DFT results

Formula; Symmetry; System; Theory; Remark; Result
the gas-phase dissociation GaCl(NEtMe)⁺ → GaCl + NEtMe⁺ (rearranged); -; -; ωB97M-V//ωB97X-D3(BJ); "not checked against measurements; the ion is at best metastable"; ΔE of dissociation at 0 K -1.00 eV
wurtzite CoO(0001) with 5.7 bridging OH per nm² (a model of cobalt's native oxide); -; Mo(CO)6 adsorbed, 1.40 nm² cell; transition-state theory on HSE06-D3(BJ)//r2SCAN+rVV10; not checked against measurements; "kB T² d ln k_des/dT for molecular desorption at 250 °C 0.56 eV; log10 k_des (k_des in s⁻¹) for desorption of the intact molecule at 150 °C 10.0; log10 k_des (k_des in s⁻¹) for desorption of the intact molecule at 250 °C 11.3; log10 k_des (k_des in s⁻¹) for desorption of the intact molecule at 350 °C 12.2; log10 k_des (k_des in s⁻¹) for desorption of the intact molecule at 450 °C 12.8"
amorphous InGaZnO4 (cooled at 3 K/ps); -; "O atom (bonded to 1 In and 2 Ga; 2.92 Å from the defect) at an O vacancy holding two H (charge +2; as one H on metal and a hydroxyl; the missing O was bonded to 1 In, 1 Ga and 1 Zn; nearest metals In at 2.0 Å, Ga at 2.0 Å, Zn at 2.5 Å, Zn at 2.9 Å and Ga at 2.9 Å)"; DFT-r2SCAN; "not checked against measurements; a learned potential made the glass; without the cell's charged background, about 0.2 eV higher per unit of positive charge; with the core hole its sign may differ"; "ΔEB(O 1s, initial state) with respect to the pristine-film O average 0.37 eV; initial-state contribution to the O 1s binding energy shift, referenced to the same atom with no defect present 0.12 eV"
InAl7N8; Cm; As on N's site, an ordered alloy, on the 2a site with 4 Al neighbours at a mean 1.94 Å; DFT-HSE06; the host's gap may be too narrow; "(+2/+1) thermodynamic transition level above the valence band edge 0.55 eV; (+2/+1) thermodynamic transition level below the conduction band edge 4.00 eV; (+1/0) thermodynamic transition level above the valence band edge 1.09 eV; (+1/0) thermodynamic transition level below the conduction band edge 3.46 eV"